Computed values

With PET-OMAD-S (machine-learned potential), we obtain for GaInN₂ in P4̄m2, #115 (biaxially strained by +0.5% in the (001) plane) a strain energy of 0.387 meV atom⁻¹ and an average in-plane normal stress (+ tensile, − compressive) of 0.922 GPa.
With DFT-PBEsol, we obtain for InAlAsSb in R3m a ΔEf of -0.13 eV/atom.